Crystal	Symmetry	System	Functional	Remark	Result
gas-phase dissociative electron attachment e⁻ + GeMe3(OSiMe3) → GeMe3⁻ + OSiMe3	-	-	PBE0-D3(BJ)//ωB97X-D3(BJ)	not checked against measurements	thermochemical reaction threshold ΔE(0 K) 3.51 eV
clean W(110) surface	-	surface W atom (bonded to 10 W, and to 2 O of the adsorbate; 0.1 Å above the adsorbate-free surface's top heavy atom; one of 2 alike) beside reacted O3 (split into 3 × O (on W)), adsorbate coverage of 0.88 per nm²	RPBE ΔSCF on r2SCAN+rVV10 geometries	its lab check passed, but had no case like this; other products may be lower	binding energy Eb of the tungsten 4f7/2 level with respect to the Fermi energy after calibration to one experimental line 31.61 eV; W 4f7/2 BE shift from the substrate signal 0.22 eV
amorphous In-Ga-Zn-O (In:Ga:Zn = 1:1:4)	-	O atom (bonded to 1 Ga and 3 Zn; 2.60 Å from the defect) at interstitial H (charge -1; as H on metal; nearest metals Ga at 1.6 Å, In at 2.2 Å, Zn at 2.5 Å, In at 3.4 Å and Ga at 3.5 Å)	HSE06 on r2SCAN geometries	such values missed their lab check; a learned potential made the glass; usually not the lowest form at this charge; includes a lasting rearrangement of the glass	¹⁷O quadrupolar coupling constant C_Q -1.71 MHz
added carbon atom in amorphous TaN	-	in one cell, at the highest saddle of the easiest endless path, with nearby atoms N 1.87, Ta 2.04, Ta 2.05, Ta 2.20 Å away, without zero-point energy	DFT (r2SCAN)	not checked against measurements; for H in metallic glasses such barriers are mostly above the measured ones; a learned potential made the glass	activation energy of permeation (per atom, from diamond) 3.25 eV
a-InZnO (In:Zn = 5:1)	-	O atom (bonded to 3 In; to 3 In and 1 Zn without the defect; 2.67 Å from the defect) at interstitial H (charge -1; as H on metal; nearest metals In at 1.9 Å, In at 2.0 Å, In at 2.7 Å, In at 2.9 Å and In at 3.4 Å)	HSE06 on r2SCAN geometries	such values missed their lab check; a learned potential made the glass; usually not the lowest form at this charge; includes a lasting rearrangement of the glass; the sign means little, as η is near 1	¹⁷O quadrupolar coupling constant C_Q 4.37 MHz
3C-SiC	F-43m	Au on C's site, charge +3	HSE06 (partly with r2SCAN force constants) + T-matrix	not checked against measurements; the defect's scattering is probably a little low; a weak resonance can come from the cell's size; from a small supercell, whose images affect the defect strongly	frequency of resonant phonon scattering 2.3 THz
dissociative (e,2e) reaction of gas-phase NiI leading to I⁺ and atomic Ni	-	-	ωB97M-V//ωB97X-D3(BJ)	not checked against measurements; includes a large, rough spin-orbit shift	thermochemical reaction threshold ΔE(0 K) 13.28 eV
gas-phase reaction ZnH(SH) → ZnH + SH	-	-	r2SCAN-D4//PBE0-D3(BJ)	not checked against measurements	enthalpy of bond dissociation at 298 K 355.1 kJ mol⁻¹
polar orthorhombic (Pca21) Hf0.5Zr0.5O2 with La on 6.25% of the cation sites, Sc on 6.25% of the cation sites and compensating vacancies on 3.12% of the O sites	-	stress-free, one quasi-random Hf14Zr14La2Sc2O62 cell	DFT (LDA)	not checked against measurements; the polar phase is strongly distorted	average high-frequency dielectric constant ε∞ 5.24
a vacancy of W in free-standing monolayer WSe2 (2H) under 4% biaxial tension	-	-	hybrid DFT (HSE06)	the spin is unsure; such sites, shapes and spins missed their lab check	N_↑ − N_↓ (q = +1) 1 μ_B; N_↑ − N_↓ (q = -2) 2 μ_B
gaseous ZrF2(NMe2)2⁻	-	doublet, anion of: bis(dimethylamido)difluorozirconium	ωB97X-D3(BJ)	the ion is at best metastable	energy of zero-point vibrations 4.510 eV
α-cristobalite SiO2(101) with a single-silanol density of 4.9 nm⁻²	-	band of the bend of OH bonded to Si (the lower in wavenumber of 2 such; 2 modes per cell) at the reacting site after the step Hf-O-H* + HfCl4 → Hf-O-HfCl3* + HCl (earlier: HfCl4 binds at O-H and loses Cl as HCl, then H2O replaces the grafted group's Cl with OH, releasing HCl (three times)), supercell cross-section 1.6 nm²	DFT (PBEsol)	not checked against measurements; the product may have lower forms; less sure, as it couples to atoms that were held	IR intensity per cell with the field normal to the surface 66 km/mol